Simulation summary

r²SCAN+U predicts that MgMnFe4O8 (space group No. 12) has a ΔHf of -1.95 eV/atom.